Calculated properties

- an adlayer of AlCl on Al-terminated θ-CuAl2(001), 1.46 nm² cell: rev-vdW-DF2 mean Bader charge per adsorbate at 8.2 per nm² 0.02 e, work function Φ at 8.9 nm⁻² 5.41 eV, work function Φ at 9.6 nm⁻² 5.13 eV